## amorphous Ga2O3 (a-Ga2O3), Ga atom (bonded to 4 O; to 6 O without the defect; 3.90 Å from the defect) at interstitial H (charge -1; as a hydroxyl; nearest metals Ga at 2.4 Å, Ga at 2.6 Å, Ga at 2.6 Å, Ga at 2.7 Å and Ga at 2.8 Å)
r²SCAN results
remark: not checked against measurements; a learned potential made the glass; metals trap two of the electrons; includes a lasting rearrangement of the glass; without the cell's charged background, about 0.2 eV higher per unit of positive charge; with the core hole its sign may differ
initial-state Ga 1s binding-energy shift (relative to its element's mean in the defect-free film): 0.45 eV
initial-state Ga 1s binding-energy shift (relative to the same atom without the defect): 0.35 eV

## amorphous oxide of Ga and Zn in the atomic ratio 5:1, Ga atom (bonded to 4 O; to 5 O without the defect; 2.38 Å from the defect) at an O vacancy (charge +2; the missing O was bonded to 3 Ga; nearest metals Ga at 2.2 Å, Ga at 2.3 Å, Ga at 2.4 Å, Ga at 2.9 Å and Ga at 3.3 Å)
r²SCAN results
remark: not checked against measurements; a learned potential made the glass; without the cell's charged background, about 0.2 eV higher per unit of positive charge; with the core hole its sign may differ
initial-state Ga 1s binding-energy shift (relative to its element's mean in the defect-free film): 0.67 eV
initial-state Ga 1s binding-energy shift (relative to the same atom without the defect): 0.65 eV